Task: estimate the r2SCAN+rVV10 result for monoclinic Sc2MnNiO6(010) surface (P2_1/c) (d_slab = 8.0 Å) (remark: not the ground state).
Answer: electron affinity 4.63 eV

Task: estimate the DFT (LDA) result for α-magnesium sesquicarbide(100) surface (d_slab = 15.8 Å).
Answer: electron affinity 3.44 eV

Task: estimate the HSE12s result for trigonal LaNiO6I(11-20) surface (P312) (d_slab = 10.4 Å).
Answer: electron affinity 5.34 eV

Q: What does hybrid DFT (HSE06) give for tetragonal Cs2RhF4Cl2(100) surface (I4/mmm) (d_slab = 6.9 Å)?
A: The electron affinity is 5.30 eV.

Q: What does DFT (r2SCAN) give for the (110) surface of Ag2GeS2Se (Cmc21) (12.0 Å film)?
A: The electron affinity is 4.52 eV.

Q: What does DFT (r2SCAN) give for orthorhombic ordered Ga0.4Al0.6As0.6Sb0.4(100) surface (Imm2) (d_slab = 8.3 Å)?
A: The electron affinity is 4.03 eV.

Task: estimate the SCAN+rVV10 result for monoclinic Ba2MgAl2As4(010) surface (C2/m) (d_slab = 4.0 Å).
Answer: electron affinity 2.18 eV

Task: estimate the DFT-PBEsol result for rhombohedral AuGaS2(11-20) surface (R-3m) (d_slab = 5.4 Å) (remark: doubtful: the cell's symmetry or starting geometry may have kept it from a lower structure).
Answer: electron affinity 4.64 eV

Q: What does r2SCAN+D3(BJ) give for an ultrathin sheet of trigonal Mn2CoO6 (P-31m) (2L)?
A: The electron affinity is 7.65 eV.

Q: What does hybrid DFT (HSE06) give for the (100) surface of SrMoO4 (Cmcm) (11.4 Å film)?
A: The electron affinity is 2.88 eV.

Task: estimate the BEEF-vdW result for monoclinic ordered AlP0.4As0.6(100) surface (C2) (d_slab = 4.4 Å).
Answer: electron affinity 4.88 eV

Q: What does DFT-PBEsol give for the (010) surface of Ag2SnSe2Te (Cmc21) (3.8 Å film)?
A: The electron affinity is 4.28 eV.